DFT results

Formula & System & Theory & Remark & Electric quadrupole coupling constant C_Q of the O-17 nucleus [MHz] \\
\hline
low-density amorphous InGaZnO4 (4.75 g/cm³) & O atom (bonded to 3 In and 1 Zn; 2.37 Å from the defect) at interstitial H (charge -1; as H on metal; nearest metals Zn at 1.7 Å, In at 2.2 Å, In at 2.2 Å, Ga at 2.9 Å and In at 3.3 Å) & LAK on r²SCAN geometries & such values missed their lab check; a learned potential made the glass; usually not the lowest form at this charge; includes a lasting rearrangement of the glass; the sign means little, as η is near 1 & -2.13 \\